Calculated properties

| Formula | Symmetry | Theory | Theoretical minimum direct energy gap [eV] |
|---|---|---|---|
| NaLiTl2Se4 | I-4, No. 82 | HSE06 | 1.61 |
| SrMnHf2O6 | Pmc21, No. 26 | r²SCAN+U | 4.16 |
| CmF4 | Imma, No. 74 | r²SCAN | 0.71 |
| Ra2CdH6 | Fm-3m, No. 225 | HSE06 | 2.69 |